Simulation summary

Within r²SCAN, tetragonal ZnCrIrO₆ (space group No. 102) is found to have a Bader volume averaged over Zn sites of 8.1 Å^3, a Bader volume averaged over Cr sites of 6.8 Å^3, a Bader volume averaged over Ir sites of 10.6 Å^3 and a Bader volume averaged over O sites of 11.0 Å^3.

Within r2SCAN+rVV10, CaY2ScBi4 (space group P2/m) is found to have a volume per atom of 30.5 Å³ per atom.

cobalt ludwigite (Co₃O₂(BO₃)) was studied in r2SCAN+U, where its average QTAIM charge of Co equals 1.46 e, its average QTAIM charge of B equals 2.41 e and its average QTAIM charge of O equals -1.36 e.

Within r²SCAN, hexagonal Gd₃CuSnS₇ (space group No. 173) is found to have a magnitude of C_Q(Cu) of 49.1 MHz, a Cu NQR frequency ν_NQR (highest line) of 24.5 MHz, a main component V_zz of the EFG tensor at Sn of -2.87 ×10²¹ V/m² and an EFG asymmetry parameter η at the Sn site of 0.00.

orthorhombic MnCoB₂ (space group No. 38) was studied in r²SCAN, where its elastic tensor component C11 equals 468 GPa, its elastic tensor component C12 equals 147 GPa, its elastic tensor component C13 equals 126 GPa, its elastic tensor component C22 equals 380 GPa, its elastic tensor component C23 equals 125 GPa and its elastic tensor component C33 equals 468 GPa.

triclinic BaCuIrO₅ (space group No. 2) was studied in r²SCAN, where its modulus of elasticity in shear equals 38.5 GPa, its elastic modulus equals 97.2 GPa, its Poisson ratio (ν) equals 0.26, its crystallographic density D_x equals 7.51 g cm⁻³, its bulk modulus equals 61.7 GPa and its universal elastic anisotropy (A_U) equals 3.5.

KAg2AsSe3S (space group Cm) was studied in r2SCAN+rVV10, where its b-axis hole effective mass equals 0.55 m₀, its hole effective mass at 14° from the normal to the ab plane equals 0.57 m₀ and its hole effective mass at 14 degrees from the crystallographic a direction equals 0.85 m₀.

tetragonal Zr₂AuGa₂ (space group No. 127) was studied in r²SCAN, where its bulk modulus B equals 135 GPa.